Computed values

PET-OMat-S (machine-learned potential) run on VNi2Zn (space group P4/mmm), Al substituting for Zn, 1 in 8 finished: energy of substitution = -0.71 eV
DFT-HSE06 run on La3CdAlS7 (space group P63), neutral S vacancy (site 3 of 3), 24-atom cell finished: calculated maximum gap around the Fermi energy = 1.842 eV, calculated E_LUMO − E_HOMO = 1.842 eV
DFT-PBEsol run on TiAl3N4 (space group I4/mmm), Pb_Ti center, 20% Pb finished: density of states within about 0.4 eV of the Fermi energy = 0.290 states/eV per atom
LC-ωPBE run on Ba4BO7 (space group P1), close pair (remark: doubtful) finished: calculated maximum gap around the Fermi energy = 6.383 eV
DFT-PBEsol run on TaWMo4Al2(11-20) surface (space group R-3m), 4.4 Å film finished: density of states within about 0.2 eV of the Fermi energy = 0.753 states/eV per atom
sX-LDA run on HfPd2Si2(100) surface (space group I4/mmm), 7.8 Å film finished: WF = 4.82 eV
DFT (LDA) run on NiS2 (space group Pnnm), (100) surface, 9.0 Å film finished: WF = 5.08 eV
DFT-HSE06 run on Mg2PtPd3 (space group Cmmm) finished: density of states within about 0.4 eV of the Fermi energy = 0.302 states/eV per atom
DFT-r2SCAN run on LuPdAl (space group P31m), Ni substituting for Pd (6-fold site), 1 in 9 finished: density of states within about 0.4 eV of the Fermi energy = 0.593 states/eV per atom
PET-OMat-S (machine-learned potential) run on Li2CuTaTe4 (space group P-42m) finished: bulk elastic modulus = 11 GPa
DFT-HSE06 run on cristobalite-type GeO2 (space group P41212), Sb_Ge center, 1 in 8 (remark: doubtful: it includes the strain energy of another functional's geometry) finished: energy of substitution = 2.68 eV
DFT-PBEsol run on MnFeSn4(100) surface (space group I422), 9.7 Å film finished: net magnetic moment μ = 0.72 μ_B/atom